orthorhombic cadmium phosphide (CdP2) [Pna21], (100)-oriented surface by the study of adsorption in HSE06+D4 (starting from r²SCAN's structures) => energy of adsorption of CO from the D4-corrected HSE06 hybrid functional -0.32 eV
rhombohedral lanthanum magnesium vanadium oxide (La2MgVO6) [R-3], (10-14)-oriented surface by the study of adsorption in HSE06+D4 (starting from r²SCAN's structures) => energy of adsorption of CO from the D4-corrected HSE06 hybrid functional -0.45 eV
trigonal InSiS3(0001) [P-31m] by the study of adsorption in HSE06+D4 (starting from r²SCAN+rVV10's structures) => energy of adsorption of CO from the D4-corrected HSE06 hybrid functional -0.11 eV
rhombohedral Ag6SbF12(0001) [R-3] by the study of adsorption in HSE06+D4 (starting from r²SCAN+rVV10's structures) => energy of adsorption of CO from the D4-corrected HSE06 hybrid functional -0.68 eV
KHoSe2 [R-3m], (10-14) surface by the study of adsorption in HSE06+D4 (starting from r²SCAN+rVV10's structures) => energy of adsorption of CO from the D4-corrected HSE06 hybrid functional -0.55 eV
monoclinic Ag2HgGeS4(010) [Pc] by the study of adsorption in HSE06+D4 (starting from r²SCAN's structures) => energy of adsorption of CO from the D4-corrected HSE06 hybrid functional -0.26 eV
tetragonal VRu4Ga3 intermetallic [I4/mmm], (100)-oriented surface by the study of adsorption in HSE06+D4 (starting from r²SCAN's structures) => energy of adsorption of CO from the D4-corrected HSE06 hybrid functional -2.62 eV
NbW [Cmmm], (001) surface by the study of adsorption in HSE06+D4 (starting from r²SCAN's structures) => energy of adsorption of CO from the D4-corrected HSE06 hybrid functional -2.71 eV
cubic magnesium cadmium telluride (MgCd3Te4) [P-43m], (100)-oriented surface by the study of adsorption in HSE06+D4 (starting from r²SCAN+rVV10's structures) => energy of adsorption of CO from the D4-corrected HSE06 hybrid functional -0.21 eV
cubic perovskite CsCdBr3 [Pm-3m], (211) surface by the study of adsorption in HSE06+D4 (starting from r²SCAN+rVV10's structures) => energy of adsorption of CO from the D4-corrected HSE06 hybrid functional -0.21 eV
orthorhombic strontium rhodium boride (Sr5Rh14B10) [Fmmm], (010)-oriented surface by the study of adsorption in HSE06+D4 (starting from r²SCAN's structures) => energy of adsorption of CO from the D4-corrected HSE06 hybrid functional -3.059 eV
tetragonal AgCuInGaTe4(100) [I-4] by the study of adsorption in HSE06+D4 (starting from r²SCAN's structures) => energy of adsorption of CO from the D4-corrected HSE06 hybrid functional -0.24 eV